r2SCAN gives Ti2V2Ga in C2/m an electric field gradient Vzz at Ti of 1.79 ×10²¹ V/m², a Ti quadrupolar asymmetry parameter ηQ of 0.22, an absolute value of the nuclear quadrupole coupling constant of titanium of 10.7 MHz, a highest Ti NQR frequency of 2.28 MHz, an electric field gradient Vzz at V of 2.68 ×10²¹ V/m² and a V quadrupolar asymmetry parameter ηQ of 0.14.
r2SCAN+SOC predicts that RbInBr2 in Pmmn has a r2SCAN+SOC band gap of 2.81 eV.
r2SCAN+rVV10 predicts that SnBi in I-4m2 has an ε″ (interband, 0.5 eV) of 104, an ε″ (interband, 0.75 eV) of 67, an ε″ (interband, 1 eV) of 62, an ε″ (interband, 1.25 eV) of 38, an ε″ (interband, 1.5 eV) of 28 and an ε″ (interband, 2 eV) of 13.
r2SCAN gives SrCa2Ir in Pnma an optical dielectric constant (real part, 633 nm) of -2.9 and an Im(ε) at 633 nm of 13.
r2SCAN gives SrAg2SiSe2S2 in C2 a shear modulus of elasticity of 17.0 GPa, a Young's modulus (Y) of 45.4 GPa, a Poisson ratio (ν) of 0.33, a density of 4.87 g cm⁻³, a hydrostatic bulk modulus of 42.9 GPa and a universal elastic anisotropy index of 0.62.
r2SCAN+rVV10 predicts that beryllium perrhenate in P-3m1 has a DOS effective mass md* of the conduction band of 11 m0, a Nc at 300 K of 9.3e+20 cm^-3, an energy difference between the first and second conduction bands of 0.00 eV, an effective hole mass of 3.5 m0, a hole density-of-states effective mass of 5.3 m0 and an effective valence band density of states (300 K) of 3.1e+20 cm^-3.
r2SCAN+U gives CsBa2Co2F11 in I-4m2 a mean Co spin magnetic moment including the spin polarization it induces of 4 μB.
r2SCAN+U gives MoPO4 in Cmcm a single-crystal elastic constant C44 of 77.0 GPa, a single-crystal elastic constant C55 of 104 GPa and a single-crystal elastic constant C66 of 43.0 GPa.